compound, space group, theory, remark, ρ_ph(300 K) in the ab plane [uOhm cm], 300 K lattice-scattering resistivity along c [uOhm cm], total EPC strength λ, mean free path of electrons at 300 K [nm], experiment
TiNiGe, P4/nmm, DFT-PBEsol, doubtful, 38.93, 47.99, 0.145, 8.733, -
AgMgBaGe2, I-4m2, DFT-r2SCAN, -, 17.20, 21.02, 0.250, 12.91, -
Sc2SiSe, P4/mmm, DFT-r2SCAN, -, 20.43, 17.09, 0.146, 18.31, -
gamma AlTi, -, DFT-PBEsol, -, 16.28, 29.19, 0.422, 5.203, AlTi (phase not stated): resistivity 48.5 μΩ cm (fused sample)